* (100)-(2×1) Si0.5Ge0.5 with one F on each dimer atom, etch step F2(g) → F (on a further Ge) + F (on its neighbour Ge and a further Ge), with the surface's Ge-Ge parted (the first reaction of F2 near the Si-Ge back bond of (*Ge)2SiF2; once the site has reacted with 1 F2), at a site where one Ge atom starts bonded to Si at 2.37, Ge at 2.43, Ge at 2.44, Ge at 2.44 Å, 1.22 nm² cell: transition-state theory on HSE06-D3(BJ)//r2SCAN+rVV10 (remark: r2SCAN+rVV10 missed its lab check on barriers; another bond may react more easily; one random arrangement of the alloy) log10 of the rate per vacant site in s⁻¹ for barrier crossing from the gas phase, 1 Torr and 25 °C 2.0, log10 of the rate per vacant site in s⁻¹ for barrier crossing from the gas phase, 1 Torr and 250 °C 2.6, log10 of the rate per vacant site in s⁻¹ for barrier crossing from the gas phase, 1 Torr and 600 °C 3.0
* Si(111) terminated with one H per outermost Si atom, etch step (*Si)SiH3 + HCl(g) → *SiH + SiH3Cl(g) (HCl breaking the last Si-Si back bond), 1.15 nm² cell: transition-state theory on r2SCAN+rVV10 (remark: this method missed its lab check on barriers) log10 of the rate per vacant site in s⁻¹ for barrier crossing from the gas phase, 1 Torr and 25 °C -18.2, log10 of the rate per vacant site in s⁻¹ for barrier crossing from the gas phase, 1 Torr and 250 °C -9.4, log10 of the rate per vacant site in s⁻¹ for barrier crossing from the gas phase, 1 Torr and 600 °C -4.6, base-10 logarithm of the forward rate constant in s⁻¹ at 25 °C, with the adsorbed state as the initial state -11.1